DFT results

- threefold F in HfO2, 3 nm on 1.6 nm of SiO2 with a dipole of +0.2 V: PBEsol SiO2-equivalent thickness 2.28 nm